First-principles data

| formula | space group | theory | result |
|---|---|---|---|
| CaSb₂Sc | I4/mmm, tetragonal | r²SCAN+rVV10 | average DOS within approximately ±0.2 eV of the Fermi level 0.732 states/eV per atom |
| CoIn₂Ni₅ | I4/mmm, tetragonal | optB88-vdW | average DOS within approximately ±0.2 eV of the Fermi level 1.101 states/eV per atom; spin polarization near the Fermi level -67.47 %; largest atomic spin magnetic moment 1.277 μ_B |